First-principles data

[LAK on r2SCAN geometries] amorphous InGaZnO4 generated with a cooling rate of 3 K/ps, Ga atom (bonded to 4 O; 3.55 Å from the defect) (the higher in coupling of 2 such) at interstitial H (charge +1; as a hydroxyl; nearest metals Zn at 2.4 Å, In at 2.7 Å, Zn at 2.9 Å, Ga at 3.0 Å and Zn at 3.0 Å) (remark: such values missed their lab check; a learned potential made the glass; includes a lasting rearrangement of the glass): quadrupole coupling C_Q of ⁷¹Ga = 22.8 MHz